First-principles data

C5H7N11O6 [P-1], under an applied pressure of 2 GPa by r²SCAN+D4 → computed band gap 1.91 eV
Hf4N4W [I4/m], biaxially strained by +1.2% in the (100) plane by DFT (LDA) → computed band gap 0.00 eV